{"formula": "YCuNiGe2", "sg": "I-4m2", "xc": "PBEsol", "remark": "without LO-TO splitting", "top zone-centre optical mode [cm-1]": 257}
{"formula": "ordered Mg0.75Hg0.25S", "sg": "P-43m", "case": "(110) in-plane biaxial strain of +3%", "xc": "PBEsol", "remark": "without LO-TO splitting", "top zone-centre optical mode [cm-1]": 327}